gaseous FeBr2(CO)4⁺, doublet, cation of: dibromotetracarbonyliron; ωB97X-D3(BJ); vibrational zero-point energy 1.001 eV
amorphous In$_2$O$_3$ capped with amorphous HfO$_2$, Hf atom (bonded to 5 O at 1.99 to 2.25 Å and 1 N at 2.25 Å; bonded to the added N; 0.6 Å into the amorphous HfO2 from the interface) at an O vacancy with added NH (charge 0; 1.0 Å into the amorphous In2O3 from the interface) in a stack; HSE06 ΔSCF (remark: atoms' shifts narrowly missed their lab check; one small model of the interface; the frozen core made Hf's shifts 21% too large in test molecules); Hf 4f chemical shift relative to the same atom in the absence of the defect 0.00 eV